{"compound": "Lu3AlO6", "space_group": "Cm", "method": "PBEsol", "D_calc [g/cm³]": 8.126, "mean nearest-neighbor separation [angstrom]": 2.010, "a [angstrom]": 11.70, "unit-cell edge length b [angstrom]": 3.285, "lattice parameter c [angstrom]": 7.146, "∠(a, c) of the conventional cell [degrees]": 105.3}
{"compound": "Zn2SeTe", "space_group": "P-4m2", "method": "Stillinger-Weber (force field)", "volume [A^3/atom]": 25.6}